Calculated properties

r2SCAN+rVV10 predicts that CuBe [Pm-3m] has a lowest of the three principal plasma energies of 9.75 eV, a solar absorptance αs (flat surface) of 9 %, a −ε1/ε2 at 532 nm of 11.46, an optical reflectivity at a wavelength of 532 nm of 95 %, a visible light transmittance of a film 10 nm thick of 57 % and a reflectivity difference ΔR between polarisations at λ = 532 nm of 0 points.